DFT results

With PET-MAD-S 1.6+D3(BJ) (machine-learned potential), we obtain for Re3S4Cl in P-1 a cell volume per atom of 20 Å³ per atom.